Q: What does DFT (r2SCAN) give for MgZrRh (Pnma)?
A: The ħω_p is 3.40 eV, the rms band velocity at the Fermi level is 3.55 ×10⁵ m/s, the ρλ is 16.0 ×10⁻¹⁶ Ω m², the ω$_p$,min is 2.72 eV, the largest principal value of ω$_p$ is 3.96 eV and the figure of merit ρλ along the optimal transport axis is 12.4 ×10⁻¹⁶ Ω m².